Calculated properties

Calculations on substitutional Lu on the Hf site complexed with substitutional Nb on the Hf site in baddeleyite-type hafnium dioxide (charge +1, spin 1/2, about C1 symmetry, nucleus: O with 3 Hf at 2.03 to 2.16 Å, 2.74 Å from the atom with the most spin) with HSE06 yield an isotropic ¹⁷O hyperfine coupling a of -10.3 MHz, an axial ¹⁷O hyperfine coupling b (A∥ = a + 2b) of -10.7 MHz, a quadrupole coupling eQVzz/h of ¹⁷O of -1.34 MHz, a field-gradient asymmetry η of 0.76, a net spin on the atom (in its Voronoi cell) of 0.061 electrons and a net s spin on the atom (in its PAW sphere) of 0.002 electrons.
Calculations on substitutional Hf on the Al site complexed with an Al-site vacancy in corundum (aluminium oxide) (charge 0, spin 1, about C1 symmetry, nucleus: O with 3 Al at 1.88 to 1.95 Å, with the most spin) with PBEsol on HSE06 geometries yield an isotropic ¹⁷O hyperfine coupling a of -13.7 MHz, an axial ¹⁷O hyperfine coupling b (A∥ = a + 2b) of -46.9 MHz, a quadrupole coupling eQVzz/h of ¹⁷O of -9.05 MHz and a net spin on the atom (in its Voronoi cell) of 0.609 electrons.
Calculations on substitutional N on the O site complexed with substitutional Ta on the Zr site in monoclinic zirconium oxide (charge +1, spin 1/2, on the O site with 3 Zr at a mean 2.09 Å, about C1 symmetry, nucleus: O with 3 Zr at 2.06 to 2.15 Å, 2.82 Å from the atom with the most spin) with DD-PBE0 on HSE06 geometries (remark: this charge is never the stable one) yield an isotropic ¹⁷O hyperfine coupling a of -5.07 MHz, an axial ¹⁷O hyperfine coupling b (A∥ = a + 2b) of -3.98 MHz, a quadrupole coupling eQVzz/h of ¹⁷O of 0.57 MHz and a net spin on the atom (in its Voronoi cell) of 0.023 electrons.
Calculations on substitutional Sr on the Hf site complexed with substitutional Ta on the Hf site in hafnium zirconate (#7) (polar orthorhombic phase, Hf and Zr in alternate (001) planes, charge -2, spin 1/2, about C1 symmetry, nucleus: O with 2 Zr at 2.09 to 2.12 Å, 1 Ta at 2.14 Å and 1 Sr at 2.33 Å, 2.14 Å from the atom with the most spin) with PBEsol on HSE06 geometries yield an isotropic ¹⁷O hyperfine coupling a of 2.14 MHz, an axial ¹⁷O hyperfine coupling b (A∥ = a + 2b) of -3.21 MHz, a quadrupole coupling eQVzz/h of ¹⁷O of 2.12 MHz and a net spin on the atom (in its Voronoi cell) of 0.038 electrons.